First-principles data

| formula | symmetry | theory | remark | average nearest-neighbor distance at the 4-coordinate Co site [angstrom] |
|---|---|---|---|---|
| KCoSe2 | No. 15 | PBEsol | not the ground state | 2.260 |
| CdCoSeTe | Cm | PBEsol | - | 2.450 |
| CoP2O6 | C2/c | PBE | - | 2.054 |
| ordered Sr0.5Ca0.5Co2As2 | No. 12 | PBEsol | - | 2.304 |
| ordered Mg0.5Cd0.5CoO2 | No. 6 | r2SCAN | not the ground state | 1.981 |